DFT results

formula & symmetry & system & method & remark & result \\
\hline
tetragonal CeFe2P2 (cerium iron phosphide) & #139 & - & r²SCAN+rVV10 & - & calculated density 7.13 g/cm3; energy above the convex hull of competing phases 13 meV/atom; cohesive energy E_c 5.15 eV per atom; DOS at the Fermi level 0.39 per eV per atom \\
HgTh2N2S2 & C2/m & - & r²SCAN+rVV10 & - & modulus of elasticity in shear 42 GPa \\
tetragonal BaFeNiAs2 (barium iron nickel arsenide) & #119 & NSP calculation & r2SCAN meta-GGA & - & cell volume per atom 20 Å³ per atom \\
rhombohedral Dy2SiPo & #166 & - & r2SCAN meta-GGA & 4f moments left out & net magnetic moment μ 0.0 Bohr magnetons per atom \\